First-principles data

crystal, system, method, remark, shortest bond length Al-O [Å], longest bond length Al-O [Å], bond length Al-Cl (to the adsorbate) [Å]
pristine am-Al2O3 surface, "surface Al atom (bonded to 4 O, and to Cl of the adsorbate; 1.0 Å below the adsorbate-free surface's top heavy atom) beside intact adsorbed TiCl4, adsorbed at an areal density of 0.90/nm²", r2SCAN+rVV10, "one small patch, and a learned potential made the glass; at best metastable, as a reacted form is lower", 1.76, 2.00, 2.31